Task: estimate the ωB97M(2)//PBE0-D3(BJ) result for gaseous WF2 (remark: spin-orbit coupling is treated only roughly; a ground state's spin is unsure).
Answer: energy of the quintet relative to the triplet 38.1 kJ/mol and energy of the broken-symmetry singlet relative to the triplet 36.4 kJ mol⁻¹

Q: What does rev-vdW-DF2//r2SCAN+rVV10 give for the reaction SiHCl3(g) → SiHCl2* + Cl* (dissociative adsorption) at the two atoms of one dimer (bare Si and bare Si) on H-terminated Si₀.₇₅Ge₀.₂₅(001)-(2×1) apart from the reaction site (in-plane supercell area 2.41 nm²) (remark: not checked against measurements; one random arrangement of the alloy)?
A: The adsorption energy of the reactant before it reacts (negative values mean binding) is -0.37 eV and the reaction energy from separated reactants to product is -2.28 eV.

Task: estimate the r2SCAN-D4//ωB97X-D3(BJ) result for dissociative electron attachment to gas-phase ZnI₂ yielding ZnI⁻ + I (remark: not checked against measurements).
Answer: Eth (thermochemical, 0 K) 0.96 eV

Q: What does hybrid DFT (HSE06) give for a phosphorus substitutional on silicon (P_Si) in beta-silicon nitride (total spin moment of 1 μB in the -2 charge state and 0 μB in the -3 charge state) (remark: it has rearranged away from the named sites; one charge is never the lowest (negative U); such values missed their lab check)?
A: The lattice relaxation energy in charge state -2, starting from the relaxed structure of charge state -3 is 1.34 eV, the mean number of phonons emitted (Huang–Rhys factor) on relaxing in charge state -2 from the charge -3 geometry is 27, the accepting-mode phonon energy ħΩ for charge state -2, along the -2/-3 configuration coordinate is 44 meV, the lattice relaxation energy in charge state -3, starting from the relaxed structure of charge state -2 is 1.30 eV, the mean number of phonons emitted (Huang–Rhys factor) on relaxing in charge state -3 from the charge -2 geometry is 23 and the accepting-mode phonon energy ħΩ for charge state -3, along the -2/-3 configuration coordinate is 52 meV.

Task: estimate the ωB97M-V//ωB97X-D3(BJ) result for the gas-phase dissociation TiCl3(OPh)⁺ → TiCl3⁺ + OPh (remark: not checked against measurements).
Answer: E_diss at 0 K 3.67 eV

Task: estimate the rev-vdW-DF2 result for the elementary reaction Ta(NH₂)F₄* + H* → Ta(NH₂)F₃* + HF* on ε-TaN(101̄1) with N termination (remark: a reactant or product has no intact minimum).
Answer: transition-state Ta–F bond length for the bond being broken 3.04 Å, fluorine-hydrogen distance in the activated complex (bond being formed) 1.01 Å, ν_imag of the transition state (magnitude, slab frozen) 47 cm-1, Q_ads^TS (Bader, net) -0.32 e and ΔZPE‡ (forward) 0.02 eV

Task: estimate the RPBE on rescaled r2SCAN geometries result for (111) cleavage through a layer of interstitial H in copper (Cu) in Fm3̄m, no. 225 (hydrogen sheet concentration 36.17/nm², equivalent to 2 in each primitive planar cell, neutral supercell, split at an interlayer distance of 2.06 Å) (remark: not checked against measurements; the guests by themselves already part the crystal).
Answer: W_sep(with H) − W_sep(pure) per H atom for rigid cleavage -0.43 eV, maximum traction under rigid separation (estimated at the r2SCAN peak-traction opening) -0.38 GPa and relative change in peak traction compared with the pure crystal, estimated at the r2SCAN peak opening -102.2 %

Task: estimate the RPA+rSE@PBEsol//r2SCAN+rVV10 result for MeNH2 adsorbed on amorphous SiO2 with 4.1 OH per nm² (non-dissociative adsorption, θ = 0.69 nm⁻²) (remark: the same calculation in CCSD(T)-corrected RPA+rSE missed its lab check; one small patch, and a learned potential made the glass; the surface is metastable, as it has a lower form).
Answer: E_ads (negative for stable adsorption) -0.95 eV

Q: What does r2SCAN+rVV10 give for CH3F adsorbed on fluorinated monoclinic HfO2(-111), with 18.3 F per nm² (coverage 0.76 per nm², intact) (remark: the surface is metastable, as it has a lower form; a bond of the surface opens)?
A: The shortest bond length between an F atom of the adsorbate and an Hf atom of the surface is 2.33 Å, the largest change in d(C–F) from the free to the adsorbed molecule is 0.059 Å and the largest change in d(C–H) from the free to the adsorbed molecule is -0.006 Å.

Task: estimate the r2SCAN ΔSCF result for an O atom (neighbours Ga at 1.91 Å (which has 4 O), Ga at 1.92 Å (5 O), In at 2.18 Å (6 O); 3.41 Å from the defect) at an O vacancy (charge +2; the missing O was bonded to 4 In; nearest metals In at 2.0 Å, In at 2.2 Å, In at 2.5 Å, Ga at 3.2 Å and In at 3.5 Å) in a-InGaO (In:Ga = 1:2) (remark: not checked against measurements; a learned potential made the glass; includes a lasting rearrangement of the glass; without the cell's charged background, about 0.2 eV higher per unit of positive charge).
Answer: core-electron binding energy shift ΔCEBE of O 1s from the O mean in the defect-free film 0.92 eV

Q: What does rev-vdW-DF2 give for the reaction Rh(acac)(CO)2* → Rh(CH3C(O)CHC(CH2)O)(CO)2* + H* on Rh(111) (acac: acetylacetonate) (remark: this method puts whole depositions too far uphill)?
A: The reaction energy relative to isolated adsorbed species, without coadsorbate interactions is -0.44 eV.

Q: What does r2SCAN with HSE06 band edges give for interstitial Cr in cubic Sc2O3 in Ia-3 (in the growth that favours it most, with chemical potentials relative to the elements of 0 eV for Cr) (remark: a lower state may be missing; not checked against measurements)?
A: The formation energy in the +2 charge state with the Fermi level at the valence band maximum is -3.71 eV, the formation energy in the +1 charge state with the Fermi level at the valence band maximum is -0.29 eV and the formation energy in the 0 charge state with the Fermi level at the valence band maximum is 4.37 eV.